Computed values

| crystal | symmetry | case | theory | calculated smallest valence-to-conduction band gap at the same k-point [eV] | observed |
|---|---|---|---|---|---|
| tetragonal KCd₂InSe₄ | I4̄2m | ε_biax = +2% in the (001) plane | PBEsol+D3(BJ) | 0.365 | - |
| Li2AgBiBr6 | R3 | - | HSE12s | 4.019 | - |
| AlPbO3 | P-31m | - | HSE12 | 1.817 | - |
| orthorhombic CsO₂Cl | Cmcm | - | HISS+SOC | 5.361 | - |
| rhombohedral ordered Ga₀.₈Al₀.₂As | R3m | constrained to the Ga₄AlP₅ lattice | DFT (LDA) | 1.257 | Ga0.8Al0.2As (alloy, F-43m): band gap = 1.76 eV (film, low temperature, -400 mV bias, photocurrent onset) |
| orthorhombic In₂S₃ | Imm2 | +2% strain along [100], no Poisson relaxation | DFT-HSE06 | 1.947 | unstrained In2S3 (β, I41/amd): smallest direct gap = 2.03 eV (300 K, optical) |
| LiLaS2 | P-3m1 | on the lattice of LiYS2 | DFT-HSE06 | 2.587 | - |
| CuPt-ordered In₀.₅Al₀.₅P | R3m | +2% [0001] uniaxial strain | DFT-r2SCAN | 1.905 | In0.5Al0.5P (alloy, F-43m): smallest direct gap = 2.61 eV (film, 6e+17 carriers per cm³, p-type cladding layer in laser structure, photoreflectance) |